Calculated properties

compound; case; theory; remark; gallium-71 quadrupolar coupling C_Q [MHz]; quadrupolar asymmetry
underdense amorphous InGaZnO4 of density 5.24 g/cm³; "Ga atom (bonded to 4 O; 3.62 Å from the defect) at interstitial H (charge -1; as a hydroxyl; nearest metals Zn at 2.7 Å, In at 2.7 Å, Ga at 3.0 Å, Ga at 3.1 Å and In at 3.2 Å)"; r²SCAN; "such values missed their lab check; a learned potential made the glass; metals trap two of the electrons, and in HSE06 such forms are almost never as stable as charge +1; includes a lasting rearrangement of the glass"; -8.3; 0.64